Calculated properties

* polar orthorhombic (Pca21) ZrO$_{2}$ with S on 6.25% of the anion sites, no external stress, supercell composition Zr$_{32}$O$_{60}$S$_{4}$: r2SCAN+rVV10 mean bond length at S sites 2.554 Å